Crystal	Space group	System	Theory	Remark	Result
gas-phase reaction ZrCp(NMe2)3 + HF → ZrCpF(NMe2)2 + HNMe2	-	-	PBE0-D3(BJ)	-	magnitude of the imaginary vibrational frequency at the first-order saddle point 184 cm^-1; d_TS(F-H), breaking bond 1.115 angstrom; d_TS(Zr-N), breaking bond 2.217 angstrom; transition-state N-H bond length (bond being formed) 1.301 angstrom; transition-state Zr-F bond length (bond being formed) 3.048 angstrom
free-standing single layer of 1T-ZrS₂ with one adsorbed oxygen atom	-	-	r²SCAN+rVV10	the same atoms are lower as another defect; not checked against measurements	defect formation energy in the neutral charge state, with the chemical potential set by O₂ gas -0.58 eV
corundum-type gallium oxide	-	substitutional iron on the gallium site (FeGa)	DFT (r2SCAN)	-	QTAIM charge of the Fe atom with the defect in the +2 charge state 1.97 e; QTAIM charge of the Fe atom with the defect in the 0 charge state 1.87 e; QTAIM charge of the Fe atom with the defect in the -1 charge state 1.43 e
gas-phase oxygen transfer Ir(C2H4)Cp + N2O → IrO(C2H4)Cp + N2	-	-	r²SCAN-D4//ωB97X-D3(BJ)	the same calculation in ωB97M-V missed its lab check on transition metals' reaction enthalpies	Δ_rH(298 K) -192.3 kJ/mol
a free-standing (001) film of 4 cation layers cut from polar orthorhombic (Pca21) Hf0.5Zr0.5O2	-	polar axis c, Hf and Zr in alternate planes, in-plane lattice relaxed, with areas as cut, bare, faces named by its polarization as cut	r²SCAN+rVV10	this method missed its lab check; the film left that phase as it relaxed, and what it became depends on the search	cation interlayer relaxation Δd_1,2 vs. bulk (counted from the P+ surface) -4.1 %; cation interlayer relaxation Δd_2,3 vs. bulk (counted from the P+ surface) 13.7 %; cation interlayer relaxation Δd_3,4 vs. bulk (counted from the P+ surface) -4.1 %
underdense amorphous InGaZnO₄ of density 5.24 g/cm³	-	O atom (bonded to 2 Ga and 1 Zn; 3.46 Å from the defect) at an O vacancy holding one H (charge +1; as H on metal; the missing O was bonded to 1 In and 2 Zn; nearest metals Zn at 1.8 Å, In at 2.2 Å, Zn at 2.9 Å, Ga at 3.1 Å and Ga at 3.2 Å)	DFT (r2SCAN)	not checked against measurements; a learned potential made the glass; without the cell's charged background, about 0.2 eV higher per unit of positive charge; with the core hole its sign may differ	initial-state O 1s core-level binding energy shift relative to the O average in the defect-free film 0.51 eV; defect-induced initial-state shift in the O 1s binding energy of the same atom 0.55 eV
amorphous In-Zn oxide (In:Zn = 1:1)	-	In atom (bonded to 5 O at 2.08 to 2.33 Å), defect-free, quenched sample 3	r²SCAN with semicore states	such values missed their lab check, which had only other elements; a learned potential made the glass; the sign means little, as η is near 1	¹¹⁵In NMR quadrupolar coupling parameter C_Q -303 MHz
polar o-phase (Pca21) Hf₀.₅Zr₀.₅O₂ containing uncompensated O vacancies at a site concentration of 3.12%	-	(111) film with ε_xx = ε_yy = 0% in the film plane, one quasirandom Hf₁₆Zr₁₆O₆₂ supercell, monodomain, index 1 for the long axis, index 3 for the polarization direction relative to fluorite	DFT (r2SCAN)	not checked against measurements	stiffness tensor element c44 90 GPa; stiffness tensor element c55 89 GPa; stiffness tensor element c66 129 GPa
amorphous MoO₃, OH coverage 4.1 nm⁻² (native MoOx model)	-	reaction Ru(tmm)(CO)3 → Ru(tmm)(CO)2* + CO (Ru(tmm)(CO)3 = tricarbonyl(trimethylenemethane)ruthenium), 1.46 nm² of surface per supercell	HSE06-D3(BJ)//r²SCAN+rVV10	r2SCAN+rVV10 missed its lab check on barriers; a lower path may exist; its electronic state is in doubt; may be too low, as electrons probably enter the slab's coarsely sampled conduction band; one patch of a glass that a learned potential made	activation energy E_a referenced to the adsorbed state 2.04 eV; transition-state energy referenced to the reactants at infinite separation 1.32 eV
freestanding (110)-oriented tetragonal ZrO₂ (P42/nmc) thin film with a thickness of 6 cation layers	-	indexed in a 3.6 × 3.6 × 5.2 Å basis, double-sided HF adsorption, 1 per side per 26 Å² cell	one-shot HSE06 on r²SCAN+rVV10 orbitals and geometries	not checked against measurements; it may have no barrier to the lower form; only metastable	surface energy σ (mean of both faces, relative to the crystal and free HF at 0 K) 0.49 J m⁻²; E − E_ref (ref.: bulk monoclinic P21/c with isolated HF at 0 K) 232.6 meV per cation; E_ads per HF on the clean slab (negative if exothermic) -2.131 eV
tetragonal (P42/nmc) Hf₀.₅Zr₀.₅O₂ doped with 12.5 at.% Ce (cation basis)	-	in-plane lattice fixed to the polar phase's (111) plane at +2% biaxial strain, most stable orientation of this phase, one Hf₁₄Zr₁₄Ce₄O₆₄ special quasirandom structure	DFT (r2SCAN)	the same calculation in r2SCAN+rVV10 missed its lab check; the tetragonal cell is distorted, and is tetragonal only on average	direction-averaged clamped-strain static permittivity 33.8; static permittivity normal to the film at fixed strain, with its fourfold axis at about 55° to the film's normal 31.4; smallest eigenvalue of the static ε_r tensor at zero strain change 22.3; intermediate principal value of the clamped static dielectric tensor 36.9; highest principal static relative permittivity at constant strain 42.2
a-InGaZnO (In:Ga:Zn = 4:2:3)	-	O atom (bonded to 1 In and 3 Zn at 2.00 to 2.11 Å), quenched structure 4, no defects	DFT (r2SCAN)	such values missed their lab check; a learned potential made the glass	¹⁷O C_Q -3.30 MHz; η_Q 0.48
molybdenum	Im3̄m, No. 229	ledge along [001] on the (110)-oriented surface, unreconstructed monatomic step, vicinal (320) surface, terrace width 11.1 Å, Mo atom with coordination number 11 (cutoff 3.25 Å)	DFT-PBEsol	-	outward displacement from the bulk position normal to the vicinal surface -0.01 angstrom; mean bond-length relaxation (d − d_bulk)/d_bulk -0.3 %; occupied d-band center relative to the Fermi level -2.26 eV
single Rh adatom on clean α-Al₂O₃(0001)	-	-	transition-state theory on HSE06//r²SCAN+rVV10 with r²SCAN+rVV10's prefactor	the same calculation in r2SCAN+rVV10 missed its lab check on barriers	jump rate per path along the easiest diffusion direction at 25 °C 1e+07 s⁻¹; jump rate per path along the easiest diffusion direction at 100 °C 1.2e+08 s⁻¹; jump rate per path along the easiest diffusion direction at 250 °C 2.1e+09 s⁻¹; jump rate per path along the easiest diffusion direction at 400 °C 1e+10 s⁻¹
CH₂/Ti₅Si₃(0001) with mixed Si/Ti termination	-	-	rev-vdW-DF2	the program warned about an electronic state	Bader charge on the adsorbate (net) -0.95 e; work function change upon adsorption at one adsorbate per 1.44 nm² -0.14 eV; highest adsorbate normal-mode frequency (harmonic approximation) 2809 cm^-1
Zn3N2	Ia-3	-	rev-vdW-DF2	-	cell volume per atom 11.7 Å3/atom
Al(N(CH₃)₂)2Br* → Al(N(CH₃)₂)Br* + N(CH₃)₂* on the Al-terminated γ-TiAl(110) surface	-	-	rev-vdW-DF2	this method puts whole depositions too far uphill	reaction energy with each species adsorbed separately 0.09 eV
gas-phase reaction Rh(hfac)3 + H2 → RhH(hfac)2 + Hhfac	-	hfac: hexafluoroacetylacetonato	transition-state theory on PBE0-D3(BJ)	not checked against measurements; oxidative addition wasn't searched	base-10 logarithm of the per-molecule reaction rate in s⁻¹ at 200 °C and p(co-reactant) = 100 Pa -11.6; base-10 logarithm of the per-molecule reaction rate in s⁻¹ at 300 °C and p(co-reactant) = 100 Pa -8.6; base-10 logarithm of the per-molecule reaction rate in s⁻¹ at 400 °C and p(co-reactant) = 100 Pa -6.5
dysprosium-doped Hf₀.₅Zr₀.₅O₂, monoclinic P21/c polymorph, 6.25% cation-site substitution, 1.56% of O sites vacant as compensation	-	cell and ions relaxed to zero stress, single Hf₁₅Zr₁₅Dy₂O₆₃ SQS cell	hybrid DFT (HSE06)	not checked against measurements	short lattice constant of the pseudocubic cell 5.172 angstrom; middle pseudocubic lattice parameter 5.197 angstrom; longest pseudocubic lattice constant 5.336 angstrom
copper dialuminide	I4/mcm, No. 140	diffusion of interstitial hydrogen, parallel to [001] (direction of maximum diffusivity), quantum tunneling not included	RPBE + harmonic transition-state theory on rescaled r²SCAN geometries and vibrations	not checked against measurements; in at least one functional the barrier is too small to resolve; rough, as the barrier is comparable to kT	log₁₀ D (D in m²/s) at 100 °C -7.6; log₁₀ D (D in m²/s) at 400 °C -7.5; log₁₀ D (D in m²/s) at 800 °C -7.4; Arrhenius activation energy E_a of diffusion at 400 °C 0.02 eV; common logarithm of the diffusion frequency factor D₀ in m²/s at 400 °C -7.3
intermetallic BaNi₂Al₉	P6/mmm, No. 191	r2SCAN-optimized geometry	r²SCAN with spin–orbit coupling + Boltzmann transport with a constant mean free path	the same calculation in r2SCAN missed its lab check; a component's sign depends on the scattering that is assumed	normal Hall coefficient at 295 K (low field along a, negative for n-type conduction) -1.17 ×10⁻¹⁰ m³/C; R_H (ordinary, B → 0, B ∥ c, T = 295 K, negative if electron-like) 2.83 ×10⁻¹⁰ m³/C; ordinary R_H at 295 K (low-field limit, directional average, negative if electron-like) 0.164 ×10⁻¹⁰ m³/C
a-InGaZnO (In:Ga:Zn = 5:1:6)	-	O atom (bonded to 2 In and 2 Zn; 3.92 Å from the defect) at interstitial H (charge -1; as H on metal; nearest metals Zn at 1.7 Å, Zn at 1.7 Å, Zn at 1.8 Å, In at 2.9 Å and Zn at 3.3 Å)	DFT (r2SCAN)	such values missed their lab check; a learned potential made the glass; usually not the lowest form at this charge; includes a lasting rearrangement of the glass	¹⁷O C_Q -2.50 MHz; η_Q 0.13
the reaction SiF2I2* → SiF2I* + I* on Co/Si-terminated CoSi(100)	-	-	r²SCAN+rVV10//rev-vdW-DF2	not checked against measurements; the slab's lower magnetic state isn't used	reaction energy with each species adsorbed separately -1.58 eV
copper replacing aluminum at a Σ5 (310)[001] symmetrical tilt boundary in CsCl-structured RuAl	-	number of solute atoms per unit GB area = 3.55 nm⁻²	DFT (r2SCAN)	-	closest Cu-Al approach 2.37 angstrom; closest Cu-Ru approach 2.57 angstrom; nearest-neighbor Cu-Cu distance (shortest) 2.98 angstrom; Bader charge of the Cu solute -0.28 e; change in grain boundary normal expansion with respect to the clean boundary -0.08 angstrom
amorphous TiO₂ with 4.1 OH/nm²	-	reaction C4H9S* + H2O → BuSH + OH* at a full inhibitor layer of butanethiol (bound by BuSH + OH* → C4H9S* + H2O; 2.7 per nm²), lateral cell area 1.46 nm², under 10 Pa of gas	transition-state theory on rev-vdW-DF2//r²SCAN+rVV10	r2SCAN+rVV10 missed its lab check on layers' densities and losses; one patch of a glass that a learned potential made; the loss may only thin the layer	log10 of net reaction events per site per second at 150 °C, disregarding competing reactions 3.0; log10 of net reaction events per site per second at 250 °C, disregarding competing reactions 2.6; log10 of net reaction events per site per second at 350 °C, disregarding competing reactions 2.4; log10 of net reaction events per site per second at 450 °C, disregarding competing reactions 2.2
CF₃CHO_ads on iridium (111)	-	-	detailed balance with unit sticking on optB88-vdW//rev-vdW-DF2	the same calculation in rev-vdW-DF2 missed its lab check on binding energies	log10 of the rate constant for desorption in s⁻¹ at 200 °C 6.9; log10 of the rate constant for desorption in s⁻¹ at 300 °C 8.9; log10 of the rate constant for desorption in s⁻¹ at 400 °C 10.2
NiSi(010) (bare, space group Pnma, shortest axis b)	-	reaction SiMe3(NMe2) → SiMe3* + NMe2* (SiMe3(NMe2) = (dimethylamino)trimethylsilane), 1.13 nm² of surface per supercell	RPBE//r²SCAN+rVV10	not checked against measurements; the slab has a lower form	ΔE_r for forming the adsorbed products from the non-interacting reactants 0.53 eV
Si2N2O	Cmc21	Ni on Si's site, in its lowest form at each charge	DD-r²SCAN	the supercell may bias an open shell's anisotropy; not checked against measurements	linear strain dependence of the formation energy under in-plane biaxial tension on (001), defect charge -1, Fermi level pinned at the valence band edge -159 meV/%; first derivative of the defect formation energy with respect to tensile strain, [100] uniaxial stress, q = -1, Fermi level pinned at the top of the valence band -90 meV/%
sodium chloride	Fm3̄m, No. 225	brittle cleavage parallel to the (211) crystallographic plane, interlayer spacing 1.14 Å at the cut, mixed Na/Cl termination on both faces	PBEsol on rescaled r²SCAN geometries	not checked against measurements	ideal work of separation to form two surfaces relaxed with (1×1) periodicity 0.935 J m⁻²; unrelaxed work of separation (both surfaces combined) 1.41 J m⁻²; rigid-block cohesive strength estimated at the separation of maximum traction in r2SCAN 5.62 GPa
amorphous In-Ga-Zn oxide (In:Ga:Zn = 3:1:2)	-	O atom (neighbours Zn at 1.98 Å (which has 4 O), In at 2.16 Å (5 O), In at 2.17 Å (6 O), In at 2.59 Å (5 O)), defect-free, quenched sample 2, 1 eV broadening, energy scale calibrated to ZnO's measured peak	LAK with a full core hole on r²SCAN geometries	such values missed their lab check; a learned potential made the glass	rising-edge energy at 0.25 Mb in the O K-edge absorption spectrum 531.09 eV; absorption-weighted mean photon energy ⟨E⟩ at the O K edge from 528 to 548 eV 538.42 eV; 1st peak energy in O K-XANES (of 2 peaks) 536.9 eV; energy of the 2nd of 2 maxima in the oxygen K-edge X-ray absorption spectrum 545.8 eV
Ru(0001) with adsorbed cyclo-C(CH₃)CH₂CH₂CH₂CH	-	-	r²SCAN+rVV10//rev-vdW-DF2	the same calculation in rev-vdW-DF2 missed its lab check on binding energies	free energy of adsorption with harmonic vibrational contributions at 200 °C and 10 Pa -0.58 eV; free energy of adsorption with harmonic vibrational contributions at 300 °C and 10 Pa -0.29 eV; free energy of adsorption with harmonic vibrational contributions at 400 °C and 10 Pa 0.00 eV
S vacancy near the interface of amorphous HfO₂ on one-layer MoS₂	-	1.5 Å inside the 1L-MoS₂ from interface 2, site with 3 bonds to Mo	HISS	one site in one model; the same calculation in HSE06 missed its lab check	thermodynamic charge transition level ε(+1/0) relative to the valence band maximum of monolayer MoS₂ 0.20 eV